r²SCAN predicts that the tetragonal MgTiZr2(110) surface in No. 123 (4.3 Å film) has a mean distance to the nearest neighbour of 2.829 Å, a distance between the film's outermost nuclei of 2.056 Å and a shortest distance between two atoms of 2.728 Å. r²SCAN gives the point defect Ni_Cu (site 1 of 2) in orthorhombic AsCu3S4 in No. 31 (1 in 12) a substitution energy of 0.36 eV. r²SCAN predicts that the point defect Fe_Co in trigonal Co2P2Ti in No. 164 (25% Fe) has a lattice constant a of 3.594 Å, a lattice constant c of 5.742 Å, a mean distance from the doped site to its 4 nearest neighbours of 2.161 Å and a change in volume per atom of 0.214 %. HSE06 predicts that the orthorhombic GePtSi2Zr2(100) surface in No. 31 (4.0 Å film) has a calculated band gap of 0.00 eV. optB88-vdW gives the point defect Hf_Ga⁰ in tetragonal GaHf4In in No. 124 (24-atom cell, from the pure elements) (remark: doubtful: it includes the strain energy of another functional's geometry) a formation energy of 2.06 eV. N12-SX gives AgCuIn2Te4 in I-42m a calculated band gap of 0.67 eV. r2SCAN+D3(BJ) predicts that a 2D sheet of monoclinic Mo3S5Se5Ta2 in No. 8 (1 layer) has a formation energy of -0.88 eV/atom. r²SCAN predicts that the point defect Te_Pd⁰ in rhombohedral Li2O6PdTe in No. 146 (40-atom cell, from the pure elements) has a formation energy of -0.01 eV.